Calculated properties

Task: estimate the rev-vdW-DF2 result for the CCCHCHCCC/Mo(110) adsorption system.
Answer: nearest surface Mo distance from adsorbate C 2.03 angstrom, maximum C–C bond distance in the adsorbate 1.43 angstrom and largest C-H bond length inside the adsorbate 1.10 angstrom

Task: estimate the HISS result for an N vacancy near the pseudomorphic Al₀.₂₅Ga₀.₇₅N/GaN(0001) interface (0.9 Å inside GaN from its N-polar (0001̄) interface with Al₀.₂₅Ga₀.₇₅N (interface 2), bonded to 1 Al and 3 Ga) (remark: one site in one model; shallow levels aren't counted).
Answer: charge state with minimum formation energy at the GaN VBM 3 e and most stable defect charge when the Fermi energy is at the bottom of the GaN conduction band -1 e